Calculations on the reaction Ru(chd)(CO)3 → Ru(chd)(CO)2* + CO* (Ru(chd)(CO)3 = tricarbonyl(1,3-cyclohexadiene)ruthenium) at a full inhibitor layer of pyridine (bound by pyridine → pyridine*; 2.5 per nm²) on bare Ru(0001) (1.57 nm² cell) with rev-vdW-DF2//r²SCAN+rVV10 (remark: not checked against measurements; the inhibitors move aside, over an unknown barrier) yield a reaction energy (from the separated reactants to the adsorbed products) of -1.88 eV.